First-principles data

Calculations on the (001) surface of gadolinium antimonide GdSb (space group Fm-3m, #225) (15.3 Å thick film) with LDA yield a magnetization M of 3.49 μB per atom.
With PBE, we obtain for the (11-20) surface of ordered FeSe0.5Te0.5 (space group P-6m2, #187) (6.0 Å thick film) a magnetization M of 1.11 μB per atom.
Calculations on LuFe2B2C (space group Fmmm, #69) with SCAN yield a magnetization M of 0.55 μB per atom.
With PBEsol, we obtain for Fe4Ni (space group I4/m) a magnetization M of 2.16 μB per atom. Experimentally, Fe0.8Ni0.2 (alloy) has a saturation moment per atom of 2.22 μB.